DFT results

r2SCAN-L predicts that high-temperature BaO3Si has a V/N of 16.0 Å3/atom.